[r²SCAN] Co6NiPd (space group #194): mean atomic volume = 11.3 Å³/atom
[TASK] cubic barium yttrium tantalate: theoretical min. direct gap minus E_g (TASK mGGA) = 0.00 eV
[r²SCAN] Hf5Al3N (space group #193): mean atomic volume = 17.6 Å³/atom
[r2SCAN+rVV10] CoMn2O4 (cobalt manganite) (space group #10): mass density = 5.17 g/cm³, decomposition energy ΔE_d (compound minus competing phases) = 108 meV/atom, cohesive energy per atom = 5.11 eV atom⁻¹
[r²SCAN] ordered Zr0.5Ti0.5S (space group #187): formation enthalpy = -1.73 eV atom⁻¹
[r2SCAN+U] Li2CrO3 (space group #63): mass density = 3.18 g/cm³
[r2SCAN+U] Rb2CrCl2F4 (space group #139): largest local moment = 1.61 μ_B, saturation magnetization = 0.00 T, energy gain of the FM state over the most stable alternative spin configuration = -1 meV per magnetic atom
[r2SCAN+rVV10] Na2MgCl4 (space group I-42d): formation enthalpy = -2.12 eV atom⁻¹
[PBEsol+DMFT at 600 K with U = 6.8 eV and no U on the anions, paramagnetic] BeMnSiO4 (space group #82), u: 6.8, double counting: following, kelvin: 600: DMFT bandgap E_g in the PM phase = 3.7 eV, largest long-lived local moment along one axis in paramagnetic DMFT = 4.8 μ_B, largest DMFT instantaneous on-site magnetic moment (z component) = 4.84 μ_B
[PBE] MoCr2C2N (space group #166): theoretical E_gap = 0.00 eV
[r²SCAN] TiTc2O6 (space group #162): theoretical smallest direct band-gap energy E_g,dir = 1.22 eV
[r²SCAN] VMoB4 (space group #166): formation enthalpy = -0.61 eV atom⁻¹
[r2SCANh] AgAl3S5 (space group P3m1): formation enthalpy = -1.01 eV atom⁻¹
[r2SCAN+U] CuNiCo3O8 (space group #8), element: Li: theoretical bandgap of the Li-filled structure = 0.52 eV
[r²SCAN] half-Heusler YNiBi (space group F-43m): formation enthalpy = -0.76 eV atom⁻¹
[r2SCAN+U] CoMoCl5 (space group #12): mass density = 3.22 g/cm³, decomposition energy ΔE_d (compound minus competing phases) = 19 meV/atom
[r²SCAN] Co9Ni7H4 (space group R3m): formation enthalpy = 0.04 eV atom⁻¹
[r²SCAN] LaCrThN4 (space group #107): mean atomic volume = 13.1 Å³/atom
[DD-RSH-CAM with spin-orbit coupling] CsLiZnS2 (space group #119): theoretical smallest vertical gap relative to the band gap E_g, both from DD-RSH-CAM = 0.00 eV
[r²SCAN] Zr3Ti2Cu3 (space group #193): largest local moment = 0.57 μ_B, saturation magnetization = 0.00 T, absolute value of the spin polarization at E_F = 0.0 %, energy gain of the FM state over the most stable alternative spin configuration = -18 meV per magnetic atom
[HSE06] MgZn(CN2)2 (space group C2/m): magnetic moment = 0.00 μB/atom
[r2SCAN+U] NaMnFeO3 (space group #156): mean atomic volume = 10.9 Å³/atom
[G₀W₀@r2SCAN] Cs2MgSiSe4 (space group I-42m): theoretical E_g,dir − E_g (G0W0, no excitonic effects) = 0.00 eV
[r2SCAN+rVV10] Cu13Ti5Se16 (space group Fmm2): mean atomic volume = 20.9 Å³/atom
[r2SCAN+rVV10] Cs3Co2O5 (space group Ama2): theoretical smallest direct band-gap energy E_g,dir = 1.10 eV
[r²SCAN] ReRuP (space group #62): formation enthalpy = -0.34 eV atom⁻¹
[r²SCAN] Ca3PbHgO6 (space group #167): mass density = 6.63 g/cm³, decomposition energy ΔE_d (compound minus competing phases) = 196 meV/atom, cohesive energy per atom = 4.42 eV atom⁻¹
[r²SCAN] MoB (molybdenum monoboride) (space group #187): mass density = 7.81 g/cm³, cohesive energy per atom = 5.82 eV atom⁻¹, DOS at the Fermi level = 0.85 per eV per atom; vs experiment: MoB (α, tetragonal, I41/amd): density = 8.77 g/cm³ (theoretical density)
[r²SCAN] LuPS (space group #62): formation enthalpy = -1.70 eV atom⁻¹
[PBE+U] Rb2MnCl5 (space group #123): optical dielectric constant = 2.93, lowest zone-centre optical mode frequency = 38 cm-1, top of the phonon spectrum at Γ with the LO–TO correction applied = 328 cm-1
[r2SCAN+rVV10] LiBF4 (space group P-42m): magnetic moment = 0.00 μB/atom
[r2SCAN+rVV10] LiTlAs2O6 (space group P-3): formation enthalpy = -1.53 eV atom⁻¹